Simulation summary

With r2SCAN+rVV10//rev-vdW-DF2, we obtain for the reaction Mo(N(CH3)2)4* → Mo(CH3NCH2)(N(CH3)2)3* + H* on Si-terminated tetragonal MoSi2(112) precovered with 4.8 CH3 per nm² (1.65 nm² surface supercell) (remark: the same calculation in rev-vdW-DF2 missed its lab check on clean surfaces' barriers; the barrier may be too high, as the path starts above the reactants' lowest state; the clean surface was searched harder than the layer; it binds differently on the clean surface) a ΔE$_a$,app (covered − clean), with gas-phase reference states of 3.37 eV.
Calculations on the decomposition of SiH$_4$* to SiH$_3$* + H* over silicon-terminated tetragonal WSi$_2$(112) with preadsorbed oxygen (14.5 atoms/nm²) (1.24 nm² surface supercell) with RPBE//rev-vdW-DF2 (remark: the layer has a lower arrangement that the search missed; the barrier may be too high, as the path starts above the reactants' lowest state; the surface itself rearranges; the layer rearranges into a higher form than its reference, and a lower one may exist; may include a further rebuilding of the surface; it binds differently on the clean surface) yield a ΔE$_a$,app (covered − clean), with gas-phase reference states of 1.95 eV.
With optB88-vdW//rev-vdW-DF2, we obtain for the elementary step Rh(CH$_2$CHCH$_2$)(CO)$_2$* → Rh(CH$_2$CHCH)(CO)$_2$* + H* on O-covered Rh(211) with 7.5 preadsorbed O atoms per nm² (1.07 nm² surface supercell) (remark: the same calculation in rev-vdW-DF2 missed its lab check on clean surfaces' barriers; the layer rearranges into a higher form than its reference, and a lower one may exist; it binds differently on the clean surface) a ΔE$_a$,app (covered − clean), with gas-phase reference states of 2.10 eV.
Calculations on the reaction Ir(MeCp)(chd)* → Ir(MeCp)* + chd* on Ir(111) precovered with 5.6 NH per nm² (1.61 nm² cell, chd: 1,3-cyclohexadiene) with r2SCAN+rVV10//rev-vdW-DF2 (remark: the same calculation in rev-vdW-DF2 missed its lab check on clean surfaces' barriers; the layer has a lower arrangement that the search missed; the search may have missed a lower arrangement of the layer; a lower path, on which other bonds change too, may exist; the clean surface's value is doubtful; DFT didn't follow the whole path; it binds differently on the clean surface) yield a ΔE$_a$,app (covered − clean), with gas-phase reference states of 0.79 eV.
With optB88-vdW//rev-vdW-DF2, we obtain for the reaction Mo(C6H6)2* + O* → Mo(cyclo[CCHCHCHCHCH])(C6H6)* + OH* on Mo(110) precovered with 9.1 O per nm² (1.75 nm² surface supercell) (remark: the same calculation in rev-vdW-DF2 missed its lab check on clean surfaces' barriers; the barrier may be far too high, as the path may not begin at the reactant's lowest pose; the clean surface's cell may differ in width) a ΔE$_a$,app (covered − clean), with gas-phase reference states of 0.81 eV.
With RPBE//rev-vdW-DF2, we obtain for the reaction Ru(tmm)(CO)3* + O* → Ru(CH2C(CH)CH2)(CO)3* + OH* on Ru(10-15) precovered with 8.9 O per nm² (1.69 nm² cell, tmm: trimethylenemethane) (remark: the layer has a lower arrangement that the search missed; the barrier may be far too high, as the path may not begin at the reactant's lowest pose; the layer rearranges into a higher form than its reference, and a lower one may exist; the search may have missed a lower arrangement of the layer; the clean surface's cell may differ in width; the clean surface's value is doubtful) a ΔE$_a$,app (covered − clean), with gas-phase reference states of 3.07 eV.
Calculations on the elementary step SiHCl$_3$* → SiCl$_3$* + H* on the Co/Si-terminated CoSi(100) surface precovered by 1.3 iPr-amd nm⁻² (1.56 nm² cell, iPr-amd: N,N'-diisopropylacetamidinate) with rev-vdW-DF2 (remark: this method missed its lab check on clean surfaces' barriers; it binds differently on the clean surface; the clean surface's cell may differ in width; the clean surface's value is doubtful) yield a ΔE$_a$,app (covered − clean), with gas-phase reference states of 1.12 eV.
Calculations on the reaction Ti(N(CH3)2)4* → Ti(N(CH3)2)3* + N(CH3)2* on Si-terminated C54-TiSi2(111) precovered with 3.9 N(CH3)2 per nm² (1.82 nm² surface supercell) with r2SCAN+rVV10//rev-vdW-DF2 (remark: the same calculation in rev-vdW-DF2 missed its lab check on clean surfaces' barriers; the search may have missed a lower arrangement of the layer; it binds differently on the clean surface) yield a ΔE$_a$,app (covered − clean), with gas-phase reference states of 3.39 eV.
With rev-vdW-DF2, we obtain for the reaction Ru(chd)(CO)3* → Ru(chd)(CO)2* + CO* on Al-terminated RuAl(100) precovered with 22.3 Ru per nm² (1.61 nm² cell, chd: 1,3-cyclohexadiene) (remark: this method missed its lab check on clean surfaces' barriers; the barrier may be too high, as the path starts above the reactants' lowest state; the search may have missed a lower arrangement of the layer; it binds differently on the clean surface) a ΔE$_a$,app (covered − clean), with gas-phase reference states of -3.99 eV.
With optB88-vdW//rev-vdW-DF2, we obtain for the reaction Cu(Me-amd)* → Cu* + Me-amd* on Al-terminated θ-CuAl2(001) precovered with 2.7 CH3CH(CH2)CH3 per nm² (1.46 nm² cell, Me-amd: N,N'-dimethylacetamidinate) (remark: the same calculation in rev-vdW-DF2 missed its lab check on clean surfaces' barriers; the saddle has no imaginary mode on a rigid slab; the surface itself rearranges; the search may have missed a lower arrangement of the layer; the clean surface was searched harder than the layer) a ΔE$_a$,app (covered − clean), with gas-phase reference states of -0.25 eV.
With RPBE//rev-vdW-DF2, we obtain for the reaction SiH2I2* → SiH2I* + I* on Ni-terminated δ-Ni2Si(100) (axes b < a < c) precovered with 22.9 Ni per nm² (1.05 nm² cell) (remark: the saddle is mainly another motion than the bond's breaking; it binds differently on the clean surface; further bonds break past the saddle) a ΔE$_a$,app (covered − clean), with gas-phase reference states of 0.93 eV.
Calculations on the reaction AlH3(N(CH3)3)* → AlH3* + N(CH3)3* on Al/Ni-terminated NiAl(110) precovered with 0.6 iPr-amd per nm² (1.64 nm² cell, iPr-amd: N,N'-diisopropylacetamidinate) with optB88-vdW//rev-vdW-DF2 (remark: the same calculation in rev-vdW-DF2 missed its lab check on clean surfaces' barriers; only an estimate, as no saddle converged; the clean surface's cell may differ in width; the clean surface's value is doubtful) yield a ΔE$_a$,app (covered − clean), with gas-phase reference states of -0.23 eV.
Calculations on MoOCl$_4$(ads) → MoOCl$_3$(ads) + Cl(ads) on Mo$_3$Si(110) (Si termination, I precoverage 5.2 nm⁻²) (1.35 nm² surface supercell) with rev-vdW-DF2 (remark: this method missed its lab check on clean surfaces' barriers; only an estimate, as no saddle converged; it binds differently on the clean surface) yield a ΔE$_a$,app (covered − clean), with gas-phase reference states of 1.68 eV.
Calculations on the reaction SiH3CH3* → CH3* + SiH3* on Ni/Si-terminated NiSi(111) precovered with 1.9 (EtCp) per nm² (1.54 nm² surface supercell) with RPBE//rev-vdW-DF2 (remark: the clean surface was searched harder than the layer; only an estimate, as no saddle converged; it binds differently on the clean surface; the clean surface's cell may differ in width) yield a ΔE$_a$,app (covered − clean), with gas-phase reference states of -0.16 eV.
Calculations on the reaction TaF* → Ta* + F* on Al-terminated Al$_3$Ta(110) precovered with 9.3 C per nm² (1.4 nm² surface supercell) with optB88-vdW//rev-vdW-DF2 (remark: the same calculation in rev-vdW-DF2 missed its lab check on clean surfaces' barriers; the layer has a lower arrangement that the search missed; the barrier may be too high, as the path starts above the reactants' lowest state; the saddle has no imaginary mode on a rigid slab; the surface itself rearranges; counts from the reactant's rearranged layer; the top may be too high, as its layer is in a higher form than the reactant's; the search may have missed a lower arrangement of the layer; may include a further rebuilding of the surface; the barrier may be too low, as DFT didn't follow the whole path) yield a ΔE$_a$,app (covered − clean), with gas-phase reference states of -1.49 eV.
Calculations on the step RhCl(CO)$_2$* → Rh(CO)$_2$* + Cl* on Cl-precovered RhAl(110) (Al/Rh termination, 5.9 Cl nm⁻²) (1.01 nm² surface supercell) with rev-vdW-DF2 (remark: this method missed its lab check on clean surfaces' barriers; the saddle has no imaginary mode on a rigid slab; the clean surface's value is doubtful; the top lies below the separated reactants or products) yield a ΔE$_a$,app (covered − clean), with gas-phase reference states of 1.06 eV.
With optB88-vdW//rev-vdW-DF2, we obtain for the reaction Al(CH3)* → Al* + CH3* on Al-terminated Al3Ti(110) precovered with 10.7 C per nm² (1.4 nm² cell) (remark: the same calculation in rev-vdW-DF2 missed its lab check on clean surfaces' barriers; the layer has a lower arrangement that the search missed; the saddle has no imaginary mode on a rigid slab; the surface itself rearranges; may include a further rebuilding of the surface) a ΔE$_a$,app (covered − clean), with gas-phase reference states of -1.64 eV.
Calculations on the reaction NH* + O* → OH* + N* on Si-terminated CoSi2(111) precovered with 9.9 N per nm² (1.12 nm² surface supercell) with rev-vdW-DF2 (remark: this method missed its lab check on clean surfaces' barriers; the surface itself rearranges; the program warned about an electronic state; the layer rearranges into a higher form than its reference, and a lower one may exist; may include a further rebuilding of the surface) yield a ΔE$_a$,app (covered − clean), with gas-phase reference states of -2.34 eV.
With r2SCAN+rVV10//rev-vdW-DF2, we obtain for SiH$_3$Cl(ads) → SiH$_3$(ads) + Cl(ads) on TaSi$_2$(10$\bar{1}$2) (Si termination, Br precoverage 7.9 nm⁻²) (1.53 nm² surface supercell) (remark: the same calculation in rev-vdW-DF2 missed its lab check on clean surfaces' barriers; the layer has a lower arrangement that the search missed; the surface itself rearranges; the layer rearranges into a higher form than its reference, and a lower one may exist; may include a further rebuilding of the surface; it binds differently on the clean surface) a ΔE$_a$,app (covered − clean), with gas-phase reference states of 2.52 eV.